{"formula": "Ag₂ZnGa₂", "sg": "P3̄m1, trigonal", "xc": "r²SCAN+D3(BJ)-ATM+SOC", "formation enthalpy [eV atom⁻¹]": 0.06}